Calculated properties

Within r2SCAN with spin–orbit coupling, Sc3MnPd12 (P4/mmm, No. 123) is found to have an orbital moment of Mn for c-axis magnetisation of 0.013 μ_B and an orbital moment per Mn atom (M ∥ a) of 0.013 μ_B. Sc2FeNiC (P4/mmm) was studied in r2SCAN with spin–orbit coupling, where its orbital moment of Fe for c-axis magnetisation equals 0.036 μ_B and its orbital moment per Fe atom (M ∥ a) equals 0.021 μ_B. Co5Pt (P-62m) was studied in r2SCAN with spin–orbit coupling, where its orbital moment of Pt for c-axis magnetisation equals 0.097 μ_B and its orbital moment per Pt atom (M ∥ a) equals 0.092 μ_B. Within r2SCAN with spin–orbit coupling, Rh2Pt8Ag (C2/m, No. 12) is found to have a μ_orb of Rh (spins ∥ [0.33 0 1]) of 0.016 μ_B, a μ_orb of Ag (spins ∥ [0.33 0 1]) of -0.005 μ_B, a Rh orbital magnetic moment (spin quantization axis along b) of 0.020 μ_B and an Ag orbital magnetic moment (spin quantization axis along b) of -0.004 μ_B. Hf3Fe2Ir (P4/mmm, No. 123) was studied in r2SCAN with spin–orbit coupling, where its orbital moment per Fe atom (M ∥ a) equals 0.023 μ_B. Within r2SCAN with spin–orbit coupling, GdClF2 (Cmcm) is found to have an orbital moment of Gd for c-axis magnetisation of 0.014 μ_B and an orbital moment per Gd atom (M ∥ a) of 0.014 μ_B. Within r2SCAN with spin–orbit coupling, Ca3MnGa3Ge2 (P-62m) is found to have an orbital magnetic moment of manganese with spins along [120] of 0.013 μ_B and an orbital moment of Mn for c-axis magnetisation of 0.010 μ_B. Within r2SCAN with spin–orbit coupling, LaMgCoGe2 (I-4m2, No. 119) is found to have an orbital moment of Co for c-axis magnetisation of 0.098 μ_B and an orbital magnetic moment of cobalt with spins along [110] of 0.092 μ_B. Within r2SCAN with spin–orbit coupling, LiCu3Ru2O6 (C2/m) is found to have a Ru orbital magnetic moment (spin quantization axis along b) of 0.057 μ_B and an orbital moment per Ru atom (M ∥ a) of 0.056 μ_B. Within r2SCAN with spin–orbit coupling, TiV2Co (Immm, No. 71) is found to have an orbital moment per Ti atom (M ∥ a) of -0.009 μ_B, an orbital moment per Co atom (M ∥ a) of 0.038 μ_B, an orbital moment of Ti for c-axis magnetisation of -0.012 μ_B and an orbital moment of Co for c-axis magnetisation of 0.038 μ_B. CaMg2MnS4 (I4/mmm) was studied in r2SCAN with spin–orbit coupling, where its orbital moment of Mn for c-axis magnetisation equals 0.006 μ_B and its orbital magnetic moment of manganese with spins along [110] equals 0.005 μ_B. VMnRuIr (F-43m) was studied in r2SCAN with spin–orbit coupling, where its orbital magnetic moment of manganese with spins along [1 −1 1] equals 0.030 μ_B, its orbital magnetic moment of ruthenium with spins along [1 −1 1] equals 0.011 μ_B, its orbital magnetic moment of iridium with spins along [1 −1 1] equals 0.020 μ_B, its orbital magnetic moment of vanadium with spins along [110] equals 0.011 μ_B and its orbital magnetic moment of manganese with spins along [110] equals 0.032 μ_B.